Calculated properties

alpha-Si3N4 (space group P31c), +3.6% shear strain between [0001] and [1-100] / DFT-PBEsol (remark: doubtful) / mh* (harmonic average over directions) 1.387 mₑ
potassium magnesium lanthanum hydride (KMgLaH6) (space group No. 156) / DFT-PBEsol / mh* (harmonic average over directions) 0.985 mₑ
Tl2Te5 (space group I4/m) / DFT-PBE / mh* (harmonic average over directions) 0.267 mₑ
lead zirconium oxide (PbZrO3) (space group No. 99) / r²SCAN+rVV10 / mh* (harmonic average over directions) 0.583 mₑ
zinc-blende CdSe / DFT-PBEsol / mh* (harmonic average over directions) 0.129 mₑ; vs experiment: CdSe (P63mc): hole mass 0.6 m_e (density-of-states)
indium selenide (InSe), isolated sheet, -1.5% biaxial strain in its plane / TPSS / mh* (harmonic average over directions) 5.744 mₑ / strain energy 3.676 meV/atom / mean in-plane stress (σxx + σyy)/2 (negative in compression) -0.998 N/m
strontium calcium fluoride (Sr2CaF6) (space group No. 71), at 15 GPa / PBE+D4 (remark: doubtful) / mh* (harmonic average over directions) 2.316 mₑ
GaBP2 (space group No. 115) / DFT-PBE / mh* (harmonic average over directions) 0.261 mₑ / arithmetic mean of the Voigt and Reuss shear moduli 79.75 GPa / Young's modulus E in the Hill approximation 192.5 GPa / second-order elastic constant C11 223.4 GPa / second-order elastic constant C12 32.86 GPa
HgZnS2 (space group P3m1) / optB88-vdW / mh* (harmonic average over directions) 0.203 mₑ / arithmetic mean of the Voigt and Reuss shear moduli 14.29 GPa / Young's modulus E in the Hill approximation 40.04 GPa / second-order elastic constant C11 79.13 GPa / second-order elastic constant C12 54.91 GPa
NbTaSb2O10 (space group No. 6) / PBEsol+U / mh* (harmonic average over directions) 1.859 mₑ
barium yttrium hafnium oxide (BaY2HfO6) (space group No. 155) / DFT-PBEsol / mh* (harmonic average over directions) 1.603 mₑ
Cd5Se2Te3 (space group No. 160) / DFT-r2SCAN / mh* (harmonic average over directions) 0.224 mₑ
Sn2CO6 (space group No. 21) / DFT-PBE (remark: doubtful) / mh* (harmonic average over directions) 5.295 mₑ
lithium silver sulfide (LiAgS) (space group No. 129) / DFT-PBEsol (remark: doubtful) / mh* (harmonic average over directions) 1.058 mₑ
lead tungsten selenide (PbWSe4) (space group No. 88) / r²SCAN+rVV10 / mh* (harmonic average over directions) 0.734 mₑ / arithmetic mean of the Voigt and Reuss shear moduli 7.91 GPa / Young's modulus E in the Hill approximation 22.09 GPa / second-order elastic constant C11 61.07 GPa / second-order elastic constant C12 35.97 GPa
PbSi2N4 (space group No. 122) / DFT-PBE (remark: doubtful) / mh* (harmonic average over directions) 2.315 mₑ
ZrHf2S3Se3 (space group No. 156), +1.5% biaxial strain in the (0001) plane, other dimensions held / rev-vdW-DF2 / mh* (harmonic average over directions) 0.257 mₑ / strain energy 4.683 meV/atom / direction-averaged in-plane stress σip (positive for tension) 2.171 GPa
trigonal Cs3Sb2Cl9 (space group No. 150), -2.25% biaxial strain in the (11-20) plane / DFT-PBE / mh* (harmonic average over directions) 0.908 mₑ / strain energy 2.301 meV/atom / direction-averaged in-plane stress σip (positive for tension) -0.396 GPa
CdGeO2 (space group No. 129), on the lattice of CdSnO2 / r²SCAN+rVV10 (remark: doubtful) / mh* (harmonic average over directions) 1.869 mₑ
ZnCd3Se2Te2 (space group No. 8), -3% uniaxial strain along [001] / GLLB-SC / mh* (harmonic average over directions) 0.221 mₑ
Ba3ZrTi2O9 (space group Pmm2), at 5 GPa / PW91 (remark: doubtful) / mh* (harmonic average over directions) 1.211 mₑ
delafossite CuTaN2 (space group R-3m), +1.6% biaxial strain in the (10-10) plane, other dimensions held / RPBE+U / mh* (harmonic average over directions) 0.332 mₑ
scandium aluminum oxide (ScAl3O6) (space group No. 146), on the lattice of ScGa3O6 / DFT-PBEsol / mh* (harmonic average over directions) 1.874 mₑ
antifluorite Li2S (space group No. 225) / r²SCAN+D3(BJ) / mh* (harmonic average over directions) 0.737 mₑ / arithmetic mean of the Voigt and Reuss shear moduli 36.18 GPa / Young's modulus E in the Hill approximation 85.05 GPa / second-order elastic constant C11 89.31 GPa / second-order elastic constant C12 20.84 GPa